Calculated properties

Crystal  Symmetry  Functional  Average volume per atom [Å3/atom]
ScHf3  #194  DFT-r2SCAN  23